Computed values

According to GGA-PBEsol, orthorhombic MoRuCoAl (space group Pmmm, No. 47) has a density of states within about 0.2 eV of the Fermi level of 0.622 states/eV per atom, a mean Fermi velocity of 3.838 10⁵ m/s, a spin polarisation near the Fermi level of 41.01 %, a shear modulus (Hill average) of 87.23 GPa, a Young's modulus (Hill average) of 233.2 GPa and a largest spin moment on one atom of 1.191 μB.
According to r2SCAN meta-GGA, tetragonal BaAg$_{2}$TlSe$_{4}$ (space group I$\bar{4}$2m, No. 121) has a density of states within about 0.2 eV of the Fermi level of 0.257 states/eV per atom.